{"formula": "TiO₂ (anatase, (101) surface, no adsorbates)", "case": "ordered monolayer of the carboxylic acid C11H5F17O2 (R-COOH → RCOO* + H*, R = 1H,1H,2H,2H-perfluorodecyl, H* on a surface anion), surface density 3.45 molecules per nm², 2 in each cell", "xc": "optB88-vdW on rev-vdW-DF2 geometries", "remark": "not checked against measurements", "per-molecule reaction energy ΔEr (from the uncoated surface and gaseous reactant, ΔEr < 0 favorable) [eV]": -2.49}
{"formula": "interstitial carbon impurity at the Σ5 (310)[001] symmetric tilt grain boundary of CsCl-type RhAl", "case": "1 solute atom per 0.84 nm²", "xc": "r²SCAN", "remark": "not checked against measurements", "E_seg at the most stable site, relative to a bulk RhAl interstitial site (negative = bound) [eV]": -2.97}
{"formula": "gas-phase reaction LaCl3(NH3) → LaCl3 + NH3", "xc": "r2SCAN-D4//PBE0-D3(BJ)", "remark": "not checked against measurements", "ΔH_diss(298 K) of the bond [kJ mol⁻¹]": 113.0}
{"formula": "carbon interstitial at the Σ75 asymmetric grain boundary (3 4̄ 0)/(2 1̄1 10) in face-centered cubic rhodium, misorientation angle 52.2°", "case": "site ranked 73 of 141 by stability with a machine-learned interatomic potential (1 = most stable), 0.92 solute atoms/nm²", "xc": "PBEsol + Landauer transport", "remark": "the same calculation in r2SCAN missed its lab check on pure metals' clean boundaries", "solute-induced increase in specific grain boundary resistance [fΩ m²]": 0.012, "areal resistance [fΩ m²]": 0.435, "1 − T̄ for electrons incident from the (3 4̄ 0) grain (T̄ = mean transmission probability) [%]": 50.5, "1 − T̄ for electrons incident from the (2 1̄1 10) grain (T̄ = mean transmission probability) [%]": 49.9, "areal Landauer conductance [×10¹⁵ S/m²]": 1.153}